Simulation summary

When tetragonal potassium barium tantalum oxide KBaTa$_2$O$_6$ in I4/mmm is calculated with r²SCAN, the unit cell dimension a is 5.717 angstrom and the c-axis lattice parameter is 8.083 angstrom.
When the (001) surface of Na2TiO3 in C2/c (5.0 Å film) is calculated with r²SCAN, the surface formation energy is 0.89 J m-2.
When lithium incorporated on the zinc sublattice (site 5 of 5) in rhombohedral magnesium zinc sulfide Mg$_2$Zn$_5$S$_7$ in R3m (substituted fraction x = 1/15) is calculated with r²SCAN, the unit cell dimension a is 3.856 angstrom, the c-axis lattice parameter is 66.69 angstrom, the mean dopant-site bond length (CN = 4) is 2.405 angstrom and the per-atom volume change ΔV/V$_0$ is 0.079 %.
When cubic yttrium scandium rhodium telluride YSc$_3$Rh$_4$Te$_4$ in P$\bar{4}$3m is calculated with SCAN (remark: doubtful: it includes the strain energy of another functional's geometry), the ScRhTe–YRhTe mixing energy (F$\bar{4}$3m endmembers as reference) is 8.131 meV atom⁻¹.
When hexagonal Zr-In compound Zr$_2$In in P6$_3$/mmc is calculated with optB88-vdW, the E$_{form}$ is -0.25 eV per atom.
When the (11-20) surface of SrGaSi in P-6m2 (22.9 Å film) is calculated with HSE12s, the vacuum work function is 3.75 eV.
We ran r²SCAN+SOC on the (100) facet of monoclinic Pt-Pd-Zn compound Pt$_2$Pd$_3$Zn$_2$ in C2/m (t$_{film}$ = 13.1 Å) (remark: doubtful: it includes the strain energy of another functional's geometry) and found that its surface formation energy is 1.80 J m-2.
When monoclinic AlAs$_2$Ga$_2$N in Cm is calculated with vdW-DF (remark: doubtful: it includes the strain energy of another functional's geometry), the E$_{form}$ is -0.37 eV per atom.
When tetragonal lithium strontium phosphide LiSrP in P4/nmm is calculated with vdW-DF-cx, the theoretical maximum bandgap in the neighbourhood of the Fermi energy is 0.852 eV and the theoretical E$_{LUMO}$ − E$_{HOMO}$ is 0.852 eV.
When the (010) surface of ZrTiN in C2/m (9.5 Å film) is calculated with rMS-RPBEl, the DOS near E$_F$ (about ±0.2 eV) is 0.837 states/eV per atom.
When orthorhombic ruthenium silver copper oxide RuAgCuO$_4$ in Imma is calculated with r²SCAN, the DOS near E$_F$ (about ±0.4 eV) is 0.235 states/eV per atom, the spin polarization ratio near the Fermi energy is -11.10 % and the max. atomic spin moment m$_s$ is 1.600 μB.
We ran HSE06 on the (11$\bar{2}$0) facet of trigonal cesium potassium cadmium phosphide CsKCd$_2$P$_2$ in P$\bar{3}$m1 (t$_{film}$ = 4.4 Å) and found that its mean distance to the closest neighbouring atom is 2.692 angstrom, its z$_{max}$ − z$_{min}$ of the slab's atomic positions is 6.921 angstrom and its closest atom–atom distance is 2.417 angstrom.
We ran HSE03 on indium incorporated on the iron sublattice in cubic BaFeO$_3$ in Pm$\bar{3}$m (substituted fraction x = 1/8) and found that its DOS near E$_F$ (about ±0.4 eV) is 0.088 states/eV per atom, its spin polarization ratio near the Fermi energy is 85.91 %, its total spin magnetic moment of the cell is 27 μB and its max. atomic spin moment m$_s$ is 3.707 μB.
When the (001) facet of rock salt NpSb (t$_{film}$ = 18.4 Å) is calculated with PBEsol+D3(BJ)-ATM, the vacuum work function is 4.15 eV.
We ran r²SCAN on a substitutional chlorine atom in diamond cubic Si (substituted fraction x = 1/32) (remark: doubtful: the moment doesn't fit the electron count, so bands are partly filled on this k-mesh) and found that its total spin magnetic moment of the cell is 0.555 μB and its max. atomic spin moment m$_s$ is 0.055 μB.
We ran PBEsol on the (0001) facet of hexagonal Ir-Al compound IrAl$_3$ in P6$_3$/mmc (t$_{film}$ = 3.9 Å) and found that its DOS near E$_F$ (about ±0.2 eV) is 1.525 states/eV per atom.
We ran HSE06 on the (010) facet of orthorhombic palladium nickel telluride Pd$_2$NiTe$_2$ in Ibam (t$_{film}$ = 5.6 Å) (remark: doubtful: it includes the strain energy of another functional's geometry) and found that its surface formation energy is 0.25 J m-2.
When rhombohedral Ba-Pt-Pd-Ga compound Ba$_2$PtPdGa$_6$ in R$\bar{3}$m is calculated with MACE-MPA-0 (machine-learned potential), the G$_{VRH}$ is 13.52 GPa, the E$_{VRH}$ is 37.83 GPa, the elastic constant C$_{11}$ is 86.54 GPa, the elastic constant C$_{12}$ is 50.90 GPa, the elastic constant C$_{13}$ is 45.75 GPa and the elastic constant C$_{33}$ is 106.1 GPa.
When indium incorporated on the gold sublattice (site 1 of 3) in orthorhombic Y-Au-Al compound Y$_4$Au$_3$Al in Pmm2 (substituted fraction x = 1/12) is calculated with LDA, the DOS near E$_F$ (about ±0.4 eV) is 0.872 states/eV per atom.
We ran r²SCAN+rVV10 on zinc incorporated on the boron sublattice in cubic BC$_4$LiN$_4$ in P$\bar{4}$3m (substituted fraction x = 1/4) and found that its total spin magnetic moment of the cell is 1 μB and its max. atomic spin moment m$_s$ is 0.108 μB.
When a neutral vacant sodium site (site 5 of 5) in triclinic Na$_4$NiO$_6$Te in P$\bar{1}$ (simulation box of 48 atoms) is calculated with DD-RSH-CAM, the theoretical maximum bandgap in the neighbourhood of the Fermi energy is 3.403 eV, the theoretical E$_{LUMO}$ − E$_{HOMO}$ is 3.403 eV, the total spin magnetic moment of the cell is 7 μB and the max. atomic spin moment m$_s$ is 1.828 μB.
When the (101) facet of tetragonal magnesium platinum palladium boride Mg$_2$Pt$_4$Pd$_2$B in I4/mmm (t$_{film}$ = 4.6 Å) is calculated with r²SCAN, the vacuum work function is 5.28 eV.
When a neutral hafnium antisite on the tantalum site (site 2 of 3) in trigonal hafnium tantalum carbide HfTa$_5$C$_6$ in P$\bar{3}$m1 (simulation box of 48 atoms) is calculated with PBEsol, the DOS near E$_F$ (about ±0.4 eV) is 0.298 states/eV per atom.
When monoclinic calcium yttrium titanium phosphide CaY$_2$TiP$_4$ in P2/m is calculated with HSE06, the theoretical electronic band gap is 0.00 eV.